Simulation summary

## monoclinic PdTe₃Se₂ (P2/m, monoclinic)
DFT (PBEsol) results
remark: doubtful: the cell and its end members may not have kept one structure
mixing enthalpy with respect to P2/m PdTe₅ and P2/m PdSe₅: -20.76 meV per atom